Within hybrid DFT (HSE06), a silver–indium defect pair (AgZn–InZn) in B4 OZn (lowest-energy structure taken separately for each charge) (remark: not checked against measurements) is found to have a formation energy relative to the unstrained crystal at -1.5% hydrostatic volume strain, defect charge 0 of 204 meV, a formation energy relative to the unstrained crystal at +1.5% hydrostatic volume strain, defect charge 0 of -199 meV, a strain-induced shift in formation energy under -2% in-plane biaxial strain on (001), charge state q = 0 of 292 meV, a strain-induced shift in formation energy under +2% in-plane biaxial strain on (001), charge state q = 0 of -339 meV, a formation energy at -1% strain under [100] uniaxial stress relative to the unstrained crystal, charge state 0, energetically most favourable orientation of 42 meV and a formation energy at +1% strain under [100] uniaxial stress relative to the unstrained crystal, charge state 0, energetically most favourable orientation of -49 meV.
Manganese replacing gallium (MnGa) in zinc-blende GaSb (lowest-energy structure taken separately for each charge) was studied in hybrid DFT (HSE06) (remark: not checked against measurements), where its E_f(strained) − E_f(unstrained) for q = -1 at EF = E_VBM, hydrostatic ΔV/V0 = -1.5% equals 26 meV, its E_f(strained) − E_f(unstrained) for q = -1 at EF = E_VBM, hydrostatic ΔV/V0 = +1.5% equals -26 meV, its change in defect formation energy at -2% biaxial strain in the (001) plane for charge state -1, with the Fermi level at the VBM equals -52 meV, its change in defect formation energy at +2% biaxial strain in the (001) plane for charge state -1, with the Fermi level at the VBM equals -190 meV, its formation energy change ΔE_form at the VBM for defect charge -1 (uniaxial stress ∥ [110], -1% strain) equals -52 meV and its formation energy change ΔE_form at the VBM for defect charge -1 (uniaxial stress ∥ [110], +1% strain) equals -45 meV.
A nitrogen–tin defect pair (NO–SnSi) in low quartz (O2Si) (lowest-energy structure taken separately for each charge) was studied in hybrid DFT (HSE06) (remark: not checked against measurements), where its E_f(strained) − E_f(unstrained) for q = -1 at EF = E_VBM, hydrostatic ΔV/V0 = -1.5% equals 54 meV, its E_f(strained) − E_f(unstrained) for q = -1 at EF = E_VBM, hydrostatic ΔV/V0 = +1.5% equals -52 meV, its change in defect formation energy at -2% biaxial strain in the (001) plane for charge state -1, with the Fermi level at the VBM equals 163 meV, its change in defect formation energy at +2% biaxial strain in the (001) plane for charge state -1, with the Fermi level at the VBM equals -160 meV, its change in defect formation energy at -1% strain under uniaxial stress along [100] for charge state -1, most favorable orientation, Fermi level at the VBM equals -1 meV and its change in defect formation energy at +1% strain under uniaxial stress along [100] for charge state -1, most favorable orientation, Fermi level at the VBM equals -78 meV.
P on Si's site next to a vacancy of O in ZrSiO4 (space group I41/amd) (in its lowest form at each charge) was studied in hybrid DFT (HSE06) (remark: the spin is unsure; not checked against measurements), where its E_f(strained) − E_f(unstrained) for q = -1 at EF = E_VBM, hydrostatic ΔV/V0 = -1.5% equals -36 meV, its E_f(strained) − E_f(unstrained) for q = -1 at EF = E_VBM, hydrostatic ΔV/V0 = +1.5% equals 8 meV, its change in defect formation energy at -2% biaxial strain in the (001) plane for charge state -1, with the Fermi level at the VBM equals -185 meV, its change in defect formation energy at +2% biaxial strain in the (001) plane for charge state -1, with the Fermi level at the VBM equals 36 meV, its change in defect formation energy at -1% strain under uniaxial stress along [100] for charge state -1, most favorable orientation, Fermi level at the VBM equals -51 meV and its change in defect formation energy at +1% strain under uniaxial stress along [100] for charge state -1, most favorable orientation, Fermi level at the VBM equals 10 meV.
Within hybrid DFT (HSE06), an arsenic–boron defect pair (AsGa–BGa) in ZB AsGa (lowest-energy structure taken separately for each charge) is found to have a formation energy relative to the unstrained crystal at -1.5% hydrostatic volume strain, defect charge 0 of -96 meV, a formation energy relative to the unstrained crystal at +1.5% hydrostatic volume strain, defect charge 0 of 88 meV, a formation energy relative to the unstrained crystal at -2% biaxial strain in the (001) plane, most stable orientation, defect charge 0 of -238 meV, a formation energy relative to the unstrained crystal at +2% biaxial strain in the (001) plane, most stable orientation, defect charge 0 of 15 meV, a formation energy at -1% strain under [110] uniaxial stress relative to the unstrained crystal, charge state 0, energetically most favourable orientation of -79 meV and a formation energy at +1% strain under [110] uniaxial stress relative to the unstrained crystal, charge state 0, energetically most favourable orientation of -69 meV.
Sr on Hf's site next to W on Hf's site in HfZrO4 (space group Pc) (an ordered alloy, in its lowest form at each charge) was studied in hybrid DFT (HSE06) (remark: the supercell may bias an open shell's anisotropy; not checked against measurements), where its E_f(strained) − E_f(unstrained) for q = -1 at EF = E_VBM, hydrostatic ΔV/V0 = -1.5% equals 201 meV, its E_f(strained) − E_f(unstrained) for q = -1 at EF = E_VBM, hydrostatic ΔV/V0 = +1.5% equals -199 meV, its change in defect formation energy at -2% biaxial strain in the (001) plane for charge state -1, with the Fermi level at the VBM equals 271 meV, its formation energy change ΔE_form at the VBM for defect charge -1 (uniaxial stress ∥ [100], -1% strain) equals 16 meV and its formation energy change ΔE_form at the VBM for defect charge -1 (uniaxial stress ∥ [100], +1% strain) equals -24 meV.
C on Si's site next to Zn on Si's site in diamond cubic Si (space group Fd-3m) (in its lowest form at each charge) was studied in hybrid DFT (HSE06), where its E_f(strained) − E_f(unstrained) for q = -1 at EF = E_VBM, hydrostatic ΔV/V0 = -1.5% equals -205 meV, its E_f(strained) − E_f(unstrained) for q = -1 at EF = E_VBM, hydrostatic ΔV/V0 = +1.5% equals 192 meV, its change in defect formation energy at -2% biaxial strain in the (001) plane, most favorable orientation, charge state -1, Fermi level at the VBM equals -563 meV, its change in defect formation energy at +2% biaxial strain in the (001) plane, most favorable orientation, charge state -1, Fermi level at the VBM equals 58 meV, its change in defect formation energy at -1% strain under uniaxial stress along [110] for charge state -1, most favorable orientation, Fermi level at the VBM equals -227 meV and its change in defect formation energy at +1% strain under uniaxial stress along [110] for charge state -1, most favorable orientation, Fermi level at the VBM equals 9 meV.
A fluorine–gallium defect pair (FO–GaSn) in rutile O2Sn (space group No. 136) (lowest-energy structure taken separately for each charge) was studied in hybrid DFT (HSE06) (remark: the supercell may bias an open shell's anisotropy; not checked against measurements), where its E_f(strained) − E_f(unstrained) for q = +1 at EF = E_VBM, hydrostatic ΔV/V0 = -1.5% equals -51 meV, its E_f(strained) − E_f(unstrained) for q = +1 at EF = E_VBM, hydrostatic ΔV/V0 = +1.5% equals 41 meV, its change in defect formation energy at -2% biaxial strain in the (001) plane for charge state +1, with the Fermi level at the VBM equals -101 meV, its change in defect formation energy at +2% biaxial strain in the (001) plane for charge state +1, with the Fermi level at the VBM equals 31 meV, its formation energy change ΔE_form at the VBM for defect charge +1 (uniaxial stress ∥ [100], -1% strain) equals -11 meV and its formation energy change ΔE_form at the VBM for defect charge +1 (uniaxial stress ∥ [100], +1% strain) equals 4 meV.
Within hybrid DFT (HSE06), scandium replacing aluminum (ScAl) in rhombohedral AlLaO3 (space group No. 167) (lowest-energy structure taken separately for each charge) (remark: rough, as the host's stress is far from linear; the supercell may bias an open shell's anisotropy; not checked against measurements) is found to have an E_f(strained) − E_f(unstrained) for q = +1 at EF = E_VBM, hydrostatic ΔV/V0 = -1.5% of 254 meV, an E_f(strained) − E_f(unstrained) for q = +1 at EF = E_VBM, hydrostatic ΔV/V0 = +1.5% of -246 meV, a change in defect formation energy at +2% biaxial strain in the (001) plane for charge state +1, with the Fermi level at the VBM of -524 meV, a change in defect formation energy at -1% strain under uniaxial stress along [100] for charge state +1, most favorable orientation, Fermi level at the VBM of 153 meV and a change in defect formation energy at +1% strain under uniaxial stress along [100] for charge state +1, most favorable orientation, Fermi level at the VBM of -39 meV.
Within hybrid DFT (HSE06), a fluorine–niobium defect pair (FO–NbHf) in monoclinic HfO2 (lowest-energy structure taken separately for each charge) (remark: the pair may not be bound; not checked against measurements) is found to have an E_f(strained) − E_f(unstrained) for q = +2 at EF = E_VBM, hydrostatic ΔV/V0 = -1.5% of -69 meV, an E_f(strained) − E_f(unstrained) for q = +2 at EF = E_VBM, hydrostatic ΔV/V0 = +1.5% of 30 meV, a change in defect formation energy at -2% biaxial strain in the (001) plane for charge state +2, with the Fermi level at the VBM of -330 meV, a change in defect formation energy at +2% biaxial strain in the (001) plane for charge state +2, with the Fermi level at the VBM of 167 meV, a formation energy change ΔE_form at the VBM for defect charge +2 (uniaxial stress ∥ [100], -1% strain) of -93 meV and a formation energy change ΔE_form at the VBM for defect charge +2 (uniaxial stress ∥ [100], +1% strain) of 86 meV.
A calcium–copper defect pair (Ca_Al–Cu_i) in corundum (Al2O3) (lowest-energy structure taken separately for each charge) was studied in hybrid DFT (HSE06) (remark: the supercell may bias an open shell's anisotropy; not checked against measurements), where its E_f(strained) − E_f(unstrained) for q = +1 at EF = E_VBM, hydrostatic ΔV/V0 = -1.5% equals 574 meV, its E_f(strained) − E_f(unstrained) for q = +1 at EF = E_VBM, hydrostatic ΔV/V0 = +1.5% equals -560 meV, its change in defect formation energy at -2% biaxial strain in the (001) plane for charge state +1, with the Fermi level at the VBM equals 1085 meV, its change in defect formation energy at +2% biaxial strain in the (001) plane for charge state +1, with the Fermi level at the VBM equals -804 meV, its change in defect formation energy at -1% strain under uniaxial stress along [100] for charge state +1, most favorable orientation, Fermi level at the VBM equals 173 meV and its change in defect formation energy at +1% strain under uniaxial stress along [100] for charge state +1, most favorable orientation, Fermi level at the VBM equals -160 meV.
Within hybrid DFT (HSE06), an arsenic–vacancy defect pair (AsSi–VSi) in 4H-CSi (lowest-energy structure taken separately for each charge) (remark: not checked against measurements) is found to have an E_f(strained) − E_f(unstrained) for q = -2 at EF = E_VBM, hydrostatic ΔV/V0 = -1.5% of 122 meV, an E_f(strained) − E_f(unstrained) for q = -2 at EF = E_VBM, hydrostatic ΔV/V0 = +1.5% of -132 meV, a change in defect formation energy at -2% biaxial strain in the (001) plane for charge state -2, with the Fermi level at the VBM of 46 meV, a change in defect formation energy at +2% biaxial strain in the (001) plane for charge state -2, with the Fermi level at the VBM of -547 meV, a change in defect formation energy at -1% strain under uniaxial stress along [100] for charge state -2, most favorable orientation, Fermi level at the VBM of -109 meV and a change in defect formation energy at +1% strain under uniaxial stress along [100] for charge state -2, most favorable orientation, Fermi level at the VBM of -166 meV.
Within hybrid DFT (HSE06), a boron–titanium defect pair (BMg–TiMg) in MgO (space group No. 225) (lowest-energy structure taken separately for each charge) (remark: the supercell may bias an open shell's anisotropy; not checked against measurements) is found to have an E_f(strained) − E_f(unstrained) for q = +2 at EF = E_VBM, hydrostatic ΔV/V0 = -1.5% of 85 meV, an E_f(strained) − E_f(unstrained) for q = +2 at EF = E_VBM, hydrostatic ΔV/V0 = +1.5% of -87 meV, a change in defect formation energy at -2% biaxial strain in the (001) plane, most favorable orientation, charge state +2, Fermi level at the VBM of 187 meV, a change in defect formation energy at +2% biaxial strain in the (001) plane, most favorable orientation, charge state +2, Fermi level at the VBM of -172 meV, a change in defect formation energy at -1% strain under uniaxial stress along [110] for charge state +2, most favorable orientation, Fermi level at the VBM of 67 meV and a change in defect formation energy at +1% strain under uniaxial stress along [110] for charge state +2, most favorable orientation, Fermi level at the VBM of 17 meV.
A carbon–vacancy defect pair (CN–VO) in sinoite (N2OSi2) (lowest-energy structure taken separately for each charge) was studied in hybrid DFT (HSE06) (remark: the supercell may bias an open shell's anisotropy; not checked against measurements), where its formation energy relative to the unstrained crystal at -1.5% hydrostatic volume strain, defect charge 0 equals -52 meV, its formation energy relative to the unstrained crystal at +1.5% hydrostatic volume strain, defect charge 0 equals 49 meV, its strain-induced shift in formation energy under -2% in-plane biaxial strain on (001), charge state q = 0 equals -352 meV, its strain-induced shift in formation energy under +2% in-plane biaxial strain on (001), charge state q = 0 equals 281 meV, its strain-induced shift in formation energy for charge state q = 0, uniaxial stress along [100], ε = -1% equals -154 meV and its strain-induced shift in formation energy for charge state q = 0, uniaxial stress along [100], ε = +1% equals 141 meV.
Within hybrid DFT (HSE06), Mg on C's site next to Si on C's site in C (space group Fd-3m) (in its lowest form at each charge) is found to have an E_f(strained) − E_f(unstrained) for q = -1 at EF = E_VBM, hydrostatic ΔV/V0 = -1.5% of 736 meV, an E_f(strained) − E_f(unstrained) for q = -1 at EF = E_VBM, hydrostatic ΔV/V0 = +1.5% of -724 meV, a change in defect formation energy at -2% biaxial strain in the (001) plane, most favorable orientation, charge state -1, Fermi level at the VBM of 1467 meV, a change in defect formation energy at +2% biaxial strain in the (001) plane, most favorable orientation, charge state -1, Fermi level at the VBM of -2021 meV, a change in defect formation energy at -1% strain under uniaxial stress along [110] for charge state -1, most favorable orientation, Fermi level at the VBM of 229 meV and a change in defect formation energy at +1% strain under uniaxial stress along [110] for charge state -1, most favorable orientation, Fermi level at the VBM of -569 meV.
A strontium–titanium defect pair (SrZr–TiZr) in monoclinic O2Zr (space group No. 14) (lowest-energy structure taken separately for each charge) was studied in hybrid DFT (HSE06) (remark: not checked against measurements), where its E_f(strained) − E_f(unstrained) for q = -2 at EF = E_VBM, hydrostatic ΔV/V0 = -1.5% equals 206 meV, its E_f(strained) − E_f(unstrained) for q = -2 at EF = E_VBM, hydrostatic ΔV/V0 = +1.5% equals -183 meV, its change in defect formation energy at -2% biaxial strain in the (001) plane for charge state -2, with the Fermi level at the VBM equals 384 meV, its change in defect formation energy at +2% biaxial strain in the (001) plane for charge state -2, with the Fermi level at the VBM equals -326 meV, its formation energy change ΔE_form at the VBM for defect charge -2 (uniaxial stress ∥ [100], -1% strain) equals 123 meV and its formation energy change ΔE_form at the VBM for defect charge -2 (uniaxial stress ∥ [100], +1% strain) equals -126 meV.
Within hybrid DFT (HSE06), an oxygen–silicon defect pair (ON–SiB) in c-BN (lowest-energy structure taken separately for each charge) (remark: not checked against measurements) is found to have a formation energy relative to the unstrained crystal at -1.5% hydrostatic volume strain, defect charge 0 of 343 meV, a formation energy relative to the unstrained crystal at +1.5% hydrostatic volume strain, defect charge 0 of -336 meV, a formation energy relative to the unstrained crystal at -2% biaxial strain in the (001) plane, most stable orientation, defect charge 0 of 214 meV, a formation energy relative to the unstrained crystal at +2% biaxial strain in the (001) plane, most stable orientation, defect charge 0 of -921 meV, a formation energy at -1% strain under [110] uniaxial stress relative to the unstrained crystal, charge state 0, energetically most favourable orientation of -14 meV and a formation energy at +1% strain under [110] uniaxial stress relative to the unstrained crystal, charge state 0, energetically most favourable orientation of -312 meV.
A sulfur–nitrogen defect pair (S_N–N_i) in wurtzite GaN (space group No. 186) (lowest-energy structure taken separately for each charge) was studied in hybrid DFT (HSE06) (remark: not checked against measurements), where its formation energy relative to the unstrained crystal at -1.5% hydrostatic volume strain, defect charge 0 equals 387 meV, its formation energy relative to the unstrained crystal at +1.5% hydrostatic volume strain, defect charge 0 equals -376 meV, its strain-induced shift in formation energy under -2% in-plane biaxial strain on (001), charge state q = 0 equals 799 meV, its strain-induced shift in formation energy under +2% in-plane biaxial strain on (001), charge state q = 0 equals -810 meV, its formation energy at -1% strain under [100] uniaxial stress relative to the unstrained crystal, charge state 0, energetically most favourable orientation equals 46 meV and its formation energy at +1% strain under [100] uniaxial stress relative to the unstrained crystal, charge state 0, energetically most favourable orientation equals -184 meV.
A germanium–hafnium defect pair (GeAl–HfAl) in wurtzite AlN (lowest-energy structure taken separately for each charge) was studied in hybrid DFT (HSE06) (remark: not checked against measurements), where its E_f(strained) − E_f(unstrained) for q = -2 at EF = E_VBM, hydrostatic ΔV/V0 = -1.5% equals 352 meV, its E_f(strained) − E_f(unstrained) for q = -2 at EF = E_VBM, hydrostatic ΔV/V0 = +1.5% equals -349 meV, its change in defect formation energy at -2% biaxial strain in the (001) plane for charge state -2, with the Fermi level at the VBM equals 936 meV, its change in defect formation energy at +2% biaxial strain in the (001) plane for charge state -2, with the Fermi level at the VBM equals -1018 meV, its change in defect formation energy at -1% strain under uniaxial stress along [100] for charge state -2, most favorable orientation, Fermi level at the VBM equals 164 meV and its change in defect formation energy at +1% strain under uniaxial stress along [100] for charge state -2, most favorable orientation, Fermi level at the VBM equals -195 meV.
Within hybrid DFT (HSE06), a lanthanum–nitrogen defect pair (LaHf–NO) in HfO4Si (space group No. 141) (lowest-energy structure taken separately for each charge) (remark: the pair may not be bound; not checked against measurements) is found to have an E_f(strained) − E_f(unstrained) for q = -2 at EF = E_VBM, hydrostatic ΔV/V0 = -1.5% of 476 meV, an E_f(strained) − E_f(unstrained) for q = -2 at EF = E_VBM, hydrostatic ΔV/V0 = +1.5% of -473 meV, a change in defect formation energy at -2% biaxial strain in the (001) plane for charge state -2, with the Fermi level at the VBM of 826 meV, a change in defect formation energy at +2% biaxial strain in the (001) plane for charge state -2, with the Fermi level at the VBM of -762 meV, a change in defect formation energy at -1% strain under uniaxial stress along [100] for charge state -2, most favorable orientation, Fermi level at the VBM of 183 meV and a change in defect formation energy at +1% strain under uniaxial stress along [100] for charge state -2, most favorable orientation, Fermi level at the VBM of -193 meV.
Within hybrid DFT (HSE06), an indium–vacancy defect pair (InGe–VGe) in α-Ge (lowest-energy structure taken separately for each charge) is found to have an E_f(strained) − E_f(unstrained) for q = -2 at EF = E_VBM, hydrostatic ΔV/V0 = -1.5% of -106 meV, an E_f(strained) − E_f(unstrained) for q = -2 at EF = E_VBM, hydrostatic ΔV/V0 = +1.5% of 91 meV, a change in defect formation energy at -2% biaxial strain in the (001) plane, most favorable orientation, charge state -2, Fermi level at the VBM of -495 meV, a change in defect formation energy at +2% biaxial strain in the (001) plane, most favorable orientation, charge state -2, Fermi level at the VBM of -273 meV, a change in defect formation energy at -1% strain under uniaxial stress along [110] for charge state -2, most favorable orientation, Fermi level at the VBM of -259 meV and a change in defect formation energy at +1% strain under uniaxial stress along [110] for charge state -2, most favorable orientation, Fermi level at the VBM of -140 meV.